{"compound": "tetragonal γ-lithium aluminate (001)", "system": "6.3 Å film", "method": "HSE06@PBE", "electron affinity [eV]": 2.17}
{"compound": "Ga2AlP3 (100)", "space_group": "I-4m2", "system": "5.8 Å film", "method": "HSE06@PBE", "electron affinity [eV]": 4.87}
{"compound": "λ-lanthanum borate (010)", "system": "5.1 Å film", "method": "PBE+D3", "electron affinity [eV]": 2.26}
{"compound": "Al5InP6 (010)", "space_group": "Cm", "system": "17.6 Å film", "method": "PBEsol", "electron affinity [eV]": 4.58}
{"compound": "B3 aluminum phosphide (110)", "system": "3.9 Å film", "method": "RPBE+D3", "electron affinity [eV]": 3.67}
{"compound": "InGaAsP (11-20)", "space_group": "P3m1", "system": "8.3 Å film", "method": "PBE0@PBE", "electron affinity [eV]": 3.36}
{"compound": "c-boron nitride (110)", "system": "9.0 Å film", "method": "PBE", "electron affinity [eV]": 4.33, "expt.": "BN (cubic, F-43m): electron affinity -0.3 eV"}
{"compound": "cubic boron antimonide (110)", "system": "3.7 Å film", "method": "HSE03", "electron affinity [eV]": 3.91}
{"compound": "alpha-SnO", "space_group": "P4/nmm", "system": "sheet, 2 layers", "method": "LDA", "electron affinity [eV]": 3.95, "expt.": "SnO (P4/nmm): electron affinity 3.8 eV (printed film about 4 nm thick, UPS)"}
{"compound": "W2SSe3", "space_group": "Pmn21", "system": "sheet, 1 layer", "method": "r2SCAN+rVV10", "remark": "doubtful", "electron affinity [eV]": 3.88}
{"compound": "Mg2ZnO3", "space_group": "Immm", "system": "(001) surface, 9.1 Å film", "method": "PBE", "electron affinity [eV]": 3.03}
{"compound": "titanium dioxide(B)", "system": "(001) slab, 12.4 Å film", "method": "LDA", "electron affinity [eV]": 4.65, "expt.": "TiO2 (rutile, P42/mnm): electron affinity 4 eV (single crystal, vacuum-reduced n-type, derived using Au work function 4.9 eV, Au Schottky barrier height)"}
{"compound": "silicon (001)", "system": "12.2 Å film, hydrogen-capped", "method": "r2SCAN", "electron affinity [eV]": 3.82}
{"compound": "Sn2PtSSe5", "space_group": "Cm", "system": "atomically thin sheet, 1 layer", "method": "HSE06", "remark": "doubtful", "electron affinity [eV]": 4.35}
{"compound": "Mg2AsI (11-20)", "space_group": "R3m", "system": "4.4 Å film", "method": "PBEsol", "electron affinity [eV]": 3.37}
{"compound": "ordered W0.5Mo0.5O3", "space_group": "Pm", "system": "atomically thin sheet, 1 layer", "method": "rev-vdW-DF2", "remark": "doubtful", "electron affinity [eV]": 7.84}